Computed values

When ScGeTaO6 in No. 102 is calculated with r²SCAN, the per-axis rms displacement of Sc atoms from equilibrium at 298 K is 0.066 Å, the per-axis rms displacement of Ge atoms from equilibrium at 298 K is 0.056 Å, the per-axis rms displacement of Ta atoms from equilibrium at 298 K is 0.055 Å and the per-axis rms displacement of O atoms from equilibrium at 298 K is 0.070 Å. When copper(II) phosphate (Cu3(PO4)2) in No. 2 is calculated with r²SCAN, the per-axis rms displacement of Cu atoms from equilibrium at 298 K is 0.092 Å, the per-axis rms displacement of P atoms from equilibrium at 298 K is 0.070 Å and the per-axis rms displacement of O atoms from equilibrium at 298 K is 0.090 Å.